Computed values

formula & space group & theory & result & measured \\
\hline
A15 Nb$_{3}$Pt & - & r2SCAN meta-GGA & calculated density 11.37 g/cm^3; decomposition energy ΔE$_{d}$ (compound minus competing phases) -15 meV per atom; cohesive energy of the solid 6.68 eV/atom; total density of states (TDOS) at E$_{F}$ 1.36 per eV per atom & density = 11.5 g/cm³ \\
monoclinic Ta$_{2}$CoSi$_{2}$ & No. 12 & DFT-LDA & calculated density 11.73 g/cm^3; decomposition energy ΔE$_{d}$ (compound minus competing phases) 43 meV per atom; total density of states (TDOS) at E$_{F}$ 0.45 per eV per atom & - \\